With LDA, we obtain for InGaPSb [Cm] an energy of formation of -0.16 eV per atom.